First-principles data

pyrrole adsorbed on bare Ir(111), coverage 0.98 per nm², intact by r2SCAN+rVV10 → length of the shortest adsorbate-to-surface C-Ir bond 2.12 Å, length of the shortest adsorbate-to-surface N-Ir bond 2.14 Å, largest change in d(C–N) from the free to the adsorbed molecule 0.102 Å, largest change in C–C bond distance upon adsorption 0.062 Å, largest change in d(N–H) from the free to the adsorbed molecule 0.014 Å
CH adsorbed on IrAl(110) exposing both Al and Ir atoms by rev-vdW-DF2 → d(C_ads–Ir_surf), shortest 1.97 Å, intra-adsorbate C–H bond length 1.10 Å